DFT results

| Compound | System | Theory | Remark | ETS − E(separately adsorbed products) [eV] |
|---|---|---|---|---|
| reaction Si2H6* → 2 SiH3* on Rh(111) precovered with 2.5 Me-amd per nm² | 1.57 nm² cell, Me-amd: N,N'-dimethylacetamidinate | RPBE//rev-vdW-DF2 | a bond is so stretched that an adsorbate may be little more than its pieces; the path may rise further; only an estimate, as no saddle converged; further bonds break past the saddle | 3.31 |